Within LAK, Ga3AlSbAs3 (space group Pm) (remark: doubtful: it includes the strain energy of another functional's geometry) is found to have an energy of mixing from Ga3AlAs4 and Ga3AlSb4 in the Pm structure of 22.60 meV/atom.